Compound & Case & Theory & Remark & Result \\
\hline
iodine loss from adsorbed SiCl$_2$I$_2$ (SiCl$_2$I$_2$* → SiCl$_2$I* + I*) on the Mo/Si-terminated (110) slab of tetragonal MoSi$_2$ & - & harmonic transition-state theory on optB88-vdW//rev-vdW-DF2 & the same calculation in rev-vdW-DF2 missed its lab check on barriers; the barrier may be too low, as DFT didn't follow the whole path & log10 k$_f$(200 °C) in s⁻¹ 9.5; log10 k$_f$(300 °C) in s⁻¹ 10.0; log10 k$_f$(400 °C) in s⁻¹ 10.4; log₁₀(k_−1/s⁻¹), reverse step, per site with θ = 1 for each reacting adsorbate, T = 300 °C 4.7; log10 of the reaction probability per incident gas molecule at 300 °C 0.0 \\
Hf$_{0.5}$Zr$_{0.5}$O$_2$/SiO$_2$ (IL)/Si(001) & model's only O atom bonded to two Si and one Zr in the amorphous SiO2 on the channel's lower face in a stack & PBEsol on HSE06 geometries & atoms' shifts narrowly missed their lab check; one small model of the interface; includes this model's interface dipole & initial-state O 1s binding-energy shift (relative to the mean line inside the amorphous SiO2 on the channel's upper face) 0.89 eV \\
amorphous HfO$_2$ film surface with an areal OH density of 6.7/nm² & reaction O-H* + Hf(NEtMe)4 → O-Hf(NEtMe)3* + HNEtMe (Hf(NEtMe)4 = tetrakis(ethylmethylamido)hafnium) at a full inhibitor layer of trimethoxy(propyl)silane (bound by Si(nPr)(OMe)3 + H* → SiC5H13O2* + CH4O; 2.5 per nm²), surface cell area 1.19 nm², p = 10 Pa & transition-state theory on ωB97M-V//r2SCAN+rVV10 & not checked against measurements; from a constrained structure, not a true saddle; one patch of a glass that a learned potential made; with estimated vibrations & log10 of the rate constant from the adsorbed state in s⁻¹ at 250 °C -23.9 \\
the reaction AlF2* → AlF* + F* on Mo(110) & - & rev-vdW-DF2 & this method missed its lab check & activation energy from the adsorbed reactant 0.50 eV \\
amorphous InGaZnO$_4$ generated with a cooling rate of 270 K/ps & O atom (neighbours Ga at 1.86 Å (which has 5 O), Zn at 1.94 Å (4 O), In at 2.13 Å (5 O); 2.62 Å from the defect) at an O vacancy (charge 0; the missing O was bonded to 2 Ga and 1 Zn; nearest metals Zn at 1.6 Å, Ga at 1.8 Å, Ga at 1.8 Å, Zn at 3.2 Å and In at 3.4 Å) & r2SCAN meta-GGA & such values missed their lab check; a learned potential made the glass & ¹⁷O NMR quadrupolar coupling parameter C_Q -3.51 MHz; η$_Q$ 0.81 \\
[Ru(H$_2$O)$_6$]³⁺(aq) + C$_4$H$_4$O$_4$²⁻(aq) ⇌ [Ru(C$_4$H$_5$O$_4$)(OH)(H$_2$O)$_4$]⁺(aq) + H$_2$O & ligand, in any protonation state: succinate & r2SCAN-D4/SMD//B3LYP-D4 with no outer waters & the same calculation in ωB97M-V/SMD missed its lab check; the method's mean absolute error on like measurements is 8.8 log units & log K for binding at 25 °C 30.1 \\
gaseous SiF2(OH)⁻ & singlet, anion of: difluoro(hydroxo)silicon & ωB97X-D3(BJ) & - & zero-point vibrational energy (ZPVE) 0.497 eV; lowest harmonic frequency 176 cm^-1; highest harmonic frequency ω$_{max}$ 3830 cm^-1 \\
pair of neutral Zr and Hg atoms in vacuum & lowest state found, referenced to the free atoms & scalar-relativistic CCSD(T) & not checked against measurements & pair potential V(r) at r = 0.35 Å 10772.2 eV; pair potential V(r) at r = 1 Å 270.0 eV; pair potential V(r) at r = 1.1 Å 173.0 eV; pair potential V(r) at r = 1.2 Å 113.2 eV; pair potential V(r) at r = 1.3 Å 75.45 eV; pair potential V(r) at r = 1.4 Å 50.99 eV \\
am-Al$_2$O$_3$ with a surface OH concentration of 7.2 per nm² & F atom (bonded to Mo; accepting an H bond from O; F-Mo 1.89 Å; one of 4 alike) of intact adsorbed MoF6, coverage = 0.90/nm2 & r2SCAN ΔSCF on r2SCAN+rVV10 geometries & not checked against measurements; one small patch, and a learned potential made the glass; the surface is metastable, as it has a lower form; includes a rearrangement of the slab; at best metastable, as a reacted form is lower; a bond of the surface opens & F 1s XPS chemical shift referenced to the F atom bonded to Mo in the free MoF$_6$ molecule -3.04 eV; ΔBE_initial(F 1s) vs. F bonded to Mo in MoF$_6$(g) -2.04 eV; electronic relaxation part of the fluorine 1s XPS shift, referenced to F attached to Mo in MoF$_6$ vapour -1.00 eV \\
pair of neutral Nb and In atoms in vacuum & minimum-energy electronic state among those found & scalar-relativistic r2SCAN & - & energy of the next electron configuration found above the lowest at 0.4 Å separation 0.01 eV; energy of the next electron configuration found above the lowest at 0.45 Å separation 0.26 eV; energy of the next electron configuration found above the lowest at 0.6 Å separation 0.38 eV; energy of the next electron configuration found above the lowest at 0.7 Å separation 0.11 eV; energy of the next electron configuration found above the lowest at 0.8 Å separation 0.01 eV; energy of the next electron configuration found above the lowest at 0.9 Å separation 0.01 eV \\
isolated Ne atom on free-standing pristine single-layer 1H-WS$_2$ & - & HSE06-D3(BJ) on r2SCAN+rVV10 geometries & r2SCAN+rVV10 missed its lab check on the few such cases measured; partly strain, at r2SCAN+rVV10's lattice constant & potential energy at the permeation saddle point relative to infinite gas–sheet separation 9.34 eV; energy barrier E$_b$ for crossing the membrane from the physisorption well 9.37 eV; maximum energy along the penetration path relative to the in-pore well 0.004 eV \\
aqueous oxidation of the Si-C bond of Si(OSiH3)3-CH3 (a cluster model of a low-k organosilicate) by HO2⁻ & multistep oxidation in 1 M etchant with 3 extra explicit solvent waters & ωB97M-V/SMD//B3LYP-D4 & this method missed its lab check; probably too high, as this functional overestimates saddles with a long O-O bond & gas-phase electronic energy term in the Gibbs free energy barrier ΔG‡ at 25 °C -5.0 kJ mol⁻¹; continuum solvation term of the activation Gibbs energy ΔG‡ at 25 °C 64.0 kJ mol⁻¹; ZPE correction to the activation free energy at 25 °C 6.3 kJ mol⁻¹; thermal contribution to the activation enthalpy (excluding zero-point energy) at 25 °C -0.3 kJ mol⁻¹; entropic contribution (−TΔS‡) to the Gibbs free energy of activation at 25 °C 55.8 kJ mol⁻¹ \\